First-principles data

initially bare TiN(100), then modified (N replaced by O: 5.6 per nm²), recoil ejection of TiO from the surface, kick along the outward normal to the group TiO as a whole with ligands that it shared with its neighbours, which has 3 Ti-N, 1 Ti-O and 4 O-Ti bonds to the surface and whose Ti lies 0.27 Å below the highest atom, 0.71 nm² cell at 0 K, one trajectory after a recoil of 11.17 eV
functional: r2SCAN molecular dynamics
instantaneous restoring force experienced by the TiO moiety at time 9.2 fs: 3.01 eV/Å
instantaneous restoring force experienced by the TiO moiety at time 19.35 fs: 4.09 eV/Å
instantaneous restoring force experienced by the TiO moiety at time 30.47 fs: 4.51 eV/Å
instantaneous restoring force experienced by the TiO moiety at time 43.15 fs: 3.30 eV/Å
instantaneous restoring force experienced by the TiO moiety at time 60.35 fs: 1.60 eV/Å
instantaneous restoring force experienced by the TiO moiety at time 79.23 fs: 2.16 eV/Å